Simulation summary

Crystal & Space group & Case & Theory & Remark & Change of the net moment by a vacancy [μB] \\
\hline
IrNiMg & Imma, #74 & neutral magnesium vacancy & PBEsol & - & 0.00 \\
ZnBeSi$_2$As$_4$ & I$\bar{4}$, #82 & neutral zinc vacancy & r2SCAN & - & 0.00 \\
Lu3YN4 & P63/mmc & neutral N vacancy & r2SCAN & - & 0.00 \\
Na4Li3Ag2Mg3Te8 & P3m1 & neutral Na vacancy & r2SCAN & - & 0.00 \\
MgBaO$_2$ & P3$_1$21, #152 & neutral barium vacancy & r2SCAN & - & 2 \\
Al$_3$Hf$_3$C & Fd$\bar{3}$m, #227 & neutral aluminum vacancy & r2SCAN & - & 0.00 \\
Au$_3$CuTi$_4$ & Pmm2, #25 & neutral copper vacancy & PBEsol & - & 0.00 \\
Ti$_2$N (dititanium nitride) & Fd$\bar{3}$m, #227 & neutral nitrogen vacancy & r2SCAN & - & 0.00 \\
CuPdNi$_8$ & P4/m, #83 & neutral copper vacancy & r²SCAN+rVV10 & - & 0.44 \\
Sc$_{10}$Mg$_3$N$_{12}$ & R3, #146 & neutral nitrogen vacancy & r2SCAN & - & 3 \\
cubic perovskite MoBaO$_3$ & Pm$\bar{3}$m, #221 & neutral oxygen vacancy & r2SCAN & - & 0.00 \\
Mo$_3$Li$_2$S$_4$ & P1, #1 & neutral sulfur vacancy & r2SCAN & - & 0.00 \\
InMg$_2$N & Cmcm, #63 & neutral indium vacancy & r2SCAN & - & 0.00 \\
ordered HgSe$_{0.5}$S$_{0.5}$ & P$\bar{4}$m2, #115 & neutral selenium vacancy & r²SCAN+rVV10 & - & 0.00 \\
K3Sr5Ge4Ta4O24 & P-43m & neutral O vacancy & r2SCAN & - & 0.69 \\
Mo$_7$WEr$_8$O$_{24}$ & P1, #1 & neutral molybdenum vacancy & r²SCAN+U & 4f moments left out & 0.00 \\
AlFeRh$_2$ & Fm$\bar{3}$m, #225 & neutral iron vacancy & r2SCAN & - & -3.33 \\
Nb$_4$Al$_4$Sr$_7$NaO$_{24}$ & P$\bar{4}$3m, #215 & neutral oxygen vacancy & r2SCAN & - & 0.00 \\
SnHgCu$_2$Se$_2$S$_2$ & C2, #5 & neutral selenium vacancy & r2SCAN & - & 0.00 \\
SrCa3Hf4O12 & R3c & neutral O vacancy & r2SCAN & - & 0.00 \\
Nb$_3$Cu$_2$O$_{10}$ & P2$_1$/c, #14 & neutral oxygen vacancy & r2SCAN & - & -4 \\
CuSr$_4$NaSb$_2$Te$_2$ & Pmmn, #59 & neutral tellurium vacancy & r²SCAN+rVV10 & - & 0.00 \\
BiSbS3 & R3m & neutral S vacancy & r²SCAN+rVV10 & - & 0.00 \\
Zr$_4$HfN & C2/c, #15 & neutral nitrogen vacancy & r2SCAN & - & 0.00 \\
Mg2Ti7O15 & P21/m & neutral O vacancy & r2SCAN & - & -0.01 \\
quaternary Heusler SnRhCoMn & - & neutral cobalt vacancy & r2SCAN & - & -1.28 \\
Ba$_5$SiB$_2$N$_6$ & Imm2, #44 & neutral barium vacancy & r²SCAN+rVV10 & - & 2 \\
Zr3ReN6 & Cmc21 & neutral N vacancy & r2SCAN & - & 0.00 \\
Mg$_2$Sr$_2$As$_2$S & R$\bar{3}$m, #166 & neutral sulfur vacancy & r²SCAN+rVV10 & - & 0.00 \\
InSc$_2$O & Cmcm, #63 & neutral indium vacancy & r2SCAN & - & 0.00 \\
MoWLa$_2$O$_6$ & P2$_1$/c, #14 & neutral molybdenum vacancy & r²SCAN+U & - & 0.00 \\
TiAg$_3$Cl$_6$ & P$\bar{3}$1c, #163 & neutral silver vacancy & r2SCAN & - & 1.65 \\